Computed values

Compound & Space group & System & Method & Result \\
\hline
GaN & P63mc & recoiling Ga atom, wurtzite structure, bonded to 4 N, 192-atom cell at 0 K, kicked about 3° off the line of one of its bonds, towards that neighbour, 3° from pointing at a bonded neighbour, 108° from the c axis, on a line that passes 0.1 Å from the N atom 1.9 Å ahead & r2SCAN molecular dynamics & highest kinetic energy reached by any atom except the primary knock-on atom after a recoil of 29.7 eV 12.2 eV \\
aluminium antimonide (AlSb) & F-43m & primary Sb recoil, 144-atom simulation box at 0 K, 4 bonded Al neighbours, knock-on along [0.17 -1 0.01] at 48° to the direction towards one of them, Al atom 4.8 Å forward along the recoil axis and 1.8 Å off it & r2SCAN molecular dynamics & highest kinetic energy reached by any atom except the primary knock-on atom after a recoil of 6.91 eV 1.0 eV; highest kinetic energy reached by any atom except the primary knock-on atom after a recoil of 8.29 eV 0.9 eV; highest kinetic energy reached by any atom except the primary knock-on atom after a recoil of 9.95 eV 0.8 eV; highest kinetic energy reached by any atom except the primary knock-on atom after a recoil of 11.9 eV 1.0 eV; highest kinetic energy reached by any atom except the primary knock-on atom after a recoil of 13.1 eV 1.2 eV; highest kinetic energy reached by any atom except the primary knock-on atom after a recoil of 14.3 eV 1.1 eV \\
silicon dioxide (SiO2) & - & primary Si recoil, alpha-quartz phase, 4 bonds to oxygen, simulation cell of 180 atoms at 0 K, initial velocity roughly 3° from [10-10] and 50° from head-on to a bonded neighbour, O atom 4.0 Å forward along that line and 1.0 Å off it & r2SCAN molecular dynamics & highest kinetic energy reached by any atom except the primary knock-on atom after a recoil of 32.6 eV 2.3 eV; highest kinetic energy reached by any atom except the primary knock-on atom after a recoil of 35.7 eV 2.5 eV; highest kinetic energy reached by any atom except the primary knock-on atom after a recoil of 42.8 eV 4.9 eV; highest kinetic energy reached by any atom except the primary knock-on atom after a recoil of 51.4 eV 7.9 eV; highest kinetic energy reached by any atom except the primary knock-on atom after a recoil of 56.3 eV 9.4 eV; highest kinetic energy reached by any atom except the primary knock-on atom after a recoil of 61.6 eV 10.8 eV \\